Calculations on Cd2Zn2S3Te [R3m] with AM05 (remark: doubtful: it includes the strain energy of another functional's geometry) yield a formation energy of -0.51 eV/atom.
Calculations on Zr$_{2}$Ge [I4/mcm, no. 140] with TM yield a formation energy of -0.87 eV/atom.